First-principles data

Formula	Symmetry	System	Functional	Result
Ti4NbN5	R-3m	+1.6% uniaxial strain along [0001]	PBEsol	density of states within about 0.2 eV of the Fermi level 0.419 states/eV per atom; energy relative to the unstrained cell 2.760 meV/atom; uniaxial stress, positive in tension 6.090 GPa
Ni3Cu3Sn2	R-3m	at 10 GPa	r2SCAN	density of states within about 0.2 eV of the Fermi level 0.411 states/eV per atom
PbZrNAs	P3m1, #156	lattice fixed to that of PbVNAs	r2SCAN+rVV10	density of states within about 0.2 eV of the Fermi level 0.349 states/eV per atom; mean Fermi velocity 8.013 10⁵ m/s
Ru3Ir	P-3m1, #164	(11-20)-plane biaxial strain: +2%	PBEsol	density of states within about 0.2 eV of the Fermi level 0.867 states/eV per atom; energy relative to the unstrained cell 24.23 meV/atom; mean in-plane stress, positive in tension 14.06 GPa